First-principles data

1. Mo(C2H4)Br3 adsorbed on Mo(110): rev-vdW-DF2 (remark: some starts fell apart, so it may be short-lived) d_C–C of the adsorbed species 1.51 Å, d(C–H) in the adsorbate 1.14 Å
2. CH3CH2CH3 on the mixed aluminum/iridium-terminated IrAl (110) surface: rev-vdW-DF2 d_C–C of the adsorbed species 1.52 Å
3. CH3CH2CH2CH3 adsorbed on Rh(111): rev-vdW-DF2 d_C–C of the adsorbed species 1.52 Å
4. c-CH2CH2CH2CH2CH2CH2 adsorbed on TiSi(210) with Si termination (cell axes b < c < a): rev-vdW-DF2 d_C–C of the adsorbed species 1.53 Å
5. Ni(tmeda)Cl adsorbed on Ni/Si-terminated NiSi(111), tmeda: tetramethylethylenediamine: rev-vdW-DF2 d_C–C of the adsorbed species 1.52 Å, d(Ni–Cl) in the adsorbate 2.38 Å
6. surface-bound CH3CH2CH2CH3 on (10-11)-oriented hexagonal MoSi2 with silicon termination: rev-vdW-DF2 d_C–C of the adsorbed species 1.53 Å
7. CH3CH(CH3)CH3 on the Al-terminated (110) surface of Al3Ti: rev-vdW-DF2 d_C–C of the adsorbed species 1.53 Å
8. BHN(C(CH3)(NCH3))(CH3)* on Cu(111): rev-vdW-DF2 d_C–C of the adsorbed species 1.51 Å